Q: What does r²SCAN on HSE06 geometries give for the tungsten-silicon pair (W_Hf–Si_Hf) in monoclinic hafnium oxide (space group P21/c) (charge -1, spin 1/2, about C1 symmetry, nucleus: O with 1 Si at 1.70 Å and 2 Hf at 2.13 Å, 5.72 Å from the atom with the most spin) (remark: may be spin-contaminated; in a test radical the isotropic part was over 25% off the all-electron value)?
A: The isotropic hyperfine interaction with the oxygen-17 nucleus is 33.2 MHz and the electron–nuclear dipolar coupling constant T for ¹⁷O (A∥ = A_iso + 2T) is 7.55 MHz.

Q: What does DD-PBE0 on HSE06 geometries give for N on O's site next to Zn on Al's site in alpha-Al2O3 (space group R-3c) (charge 0, spin 1, about C1 symmetry, nucleus: O with 4 Al at 1.86 to 1.99 Å, 2.61 Å from the atom with the most spin)?
A: The isotropic hyperfine interaction with the oxygen-17 nucleus is -6.14 MHz, the electron–nuclear dipolar coupling constant T for ¹⁷O (A∥ = A_iso + 2T) is -4.18 MHz, the eQV_zz/h at the ¹⁷O nucleus is 2.08 MHz and the N↑ − N↓ in the atom's Voronoi cell is 0.042 electrons.